- LaY2Cu2Al7 in R-3m: r²SCAN plasma frequency 3.77 eV, RMS Fermi velocity 4.82 ×10⁵ m/s, ρλ 18.5 ×10⁻¹⁶ Ω m², smallest principal plasma frequency 3.37 eV, maximum Drude plasma frequency 3.95 eV, resistivity–mean free path product along the best axis 16.7 ×10⁻¹⁶ Ω m²
- KTbCu2F8 in I422: HSE (remark: 4f moments left out) largest magnitude of the magnetisation integrated over one Cu-centred atomic sphere 0.81 μ_B